| Formula | Space group | Functional | Result | observed |
|---|---|---|---|---|
| ZrTiN2 | P4/mmm | DFT (PBEsol) | crystal density 6.479 g cm⁻³; average nearest-neighbour interatomic distance 2.200 Å; length of lattice vector a 3.120 Å; c-axis length 4.400 Å; shortest distance between titanium and a neighbouring atom 2.200 Å | - |
| Rh | Fm-3m | DFT (r2SCAN) | crystal density 12.46 g cm⁻³; average nearest-neighbour interatomic distance 2.687 Å; length of lattice vector a 3.800 Å; mean bond length between the Rh site and its 12 nearest neighbours 2.687 Å | density 12450 kg/m³ (300 K), a = 3.8 Å (fcc) |